Simulation summary

r²SCAN gives Hf2ZrRu3Ge2Si (space group Amm2, No. 38) (remark: doubtful: the cell and its end members may not have kept one structure) a mixing enthalpy with respect to P-62m Hf3Ru3Ge2Si and P-62m Zr3Ru3Ge2Si of 0.210 meV per atom.